Simulation summary

- vacancy-ordered double perovskite caesium hexachloromolybdate(IV), (1 1 1) surface plane, t_film = 12.2 Å: r2SCAN magnetic moment 0.22 μB/atom